Q: What does r2SCAN+rVV10 give for Al(NMe2)3 adsorbed on α-cristobalite SiO2(101) with 4.9 single silanols per nm² (0.61 intact molecules per nm²) (remark: at best metastable, as a reacted form is lower in r2SCAN+rVV10)?
A: The Q$_{Bader}$(adsorbate), net is 0.21 e and the adsorbate-induced shift of the vacuum level is -0.41 eV.

Q: What does RPBE//rev-vdW-DF2 give for NH$_2$NH adsorbed on Mo(110) already carrying 10.7 O adatoms per square nanometre (simulation cell of 1.12 nm² in the surface plane) (remark: the same calculation in rev-vdW-DF2 missed its lab check on clean surfaces; the layer has a lower arrangement that the search missed)?
A: The formation energy referenced to gas-phase NH$_3$ and H$_2$ is 0.73 eV and the change in adsorbate binding energy from the clean surface (positive = weakened, negative = strengthened) is 0.17 eV.

Task: estimate the r2SCAN result for Pd on Si's site in diamond cubic Si (space group Fd-3m) (net spin 0 μB at charge +2 and 1 μB at charge +1) (remark: one charge would lose its carrier to a band).
Answer: configuration-coordinate difference ΔQ between the q = +2 and q = +1 equilibrium geometries 1.93 amu^½ Å and ΔR$_{max}$ between charge states +2 and +1 0.12 Å

Task: estimate the HSE06 result for a pair made of a vacant nitrogen site and a vacant boron site (Va$_{\mathrm{N}}$–Va$_{\mathrm{B}}$) in c-BN (charge +2, spin 1, about C3v symmetry, nucleus: B with 4 N at 1.56 to 1.57 Å, 2.9 Å from the atom with the most spin, mean of 3 alike).
Answer: ¹¹B quadrupolar coupling constant C$_Q$ 0.09 MHz, N↑ − N↓ in the atom's Voronoi cell -0.002 electrons and p-orbital spin population in the atom's PAW sphere -0.001 electrons

Q: What does r2SCAN ΔSCF on r2SCAN+rVV10 geometries give for a C atom (bonded to 3 H and C) of intact adsorbed Pt(MeCp)Me3 on clean surface of InGaZnO$_4$ in the amorphous phase (0.86 nm⁻² coverage) (remark: not checked against measurements; one small patch, and a learned potential made the glass)?
A: The core-level C 1s binding-energy shift (relative to C bonded to 3 H and C in gaseous Pt(MeCp)Me3) is 0.33 eV, the initial-state part of the C 1s shift (relative to C bonded to 3 H and C in gaseous Pt(MeCp)Me3) is 1.46 eV and the final-state (screening) part of the C 1s shift (relative to C bonded to 3 H and C in gaseous Pt(MeCp)Me3) is -1.13 eV.

Task: estimate the r2SCAN+rVV10//rev-vdW-DF2 result for adsorbed SiO on Si-terminated Mo$_5$Si$_3$(110) (remark: the same calculation in rev-vdW-DF2 missed its lab check on binding energies).
Answer: Gibbs adsorption energy within the harmonic approximation at 200 °C and 10 Pa -1.38 eV, Gibbs adsorption energy within the harmonic approximation at 300 °C and 10 Pa -1.13 eV and Gibbs adsorption energy within the harmonic approximation at 400 °C and 10 Pa -0.88 eV

Q: What does PBEsol give for S at the Rh(111)/3C-SiC(111) coincidence interface with Si-terminated SiC (one impurity atom per 0.75 nm², near-coincidence match of 4:3 surface cells, in-plane rotation 30°, misfit accommodated by straining SiC 0.7% and 0.7%) (remark: not checked against measurements; an idealized interface, with no sites tried inside the SiC)?
A: The E$_{seg}$ at the most favorable segregation site, relative to a substitutional site in bulk Rh (negative if bound) is -0.62 eV.

Q: What does r2SCAN+rVV10 give for antipolar orthorhombic (Pbca) ZrO2 with Ca on 3.12% of the cation sites and compensating vacancies on 1.56% of the O sites (clamped to the polar phase's (001) plane at +2% biaxial strain, in its own lowest orientation, one quasi-random Zr31CaO63 cell)?
A: The Bader charge of Ca (average) is 1.59 e, the Bader charge of Zr (average) is 2.69 e and the Bader charge of O (average) is -1.35 e.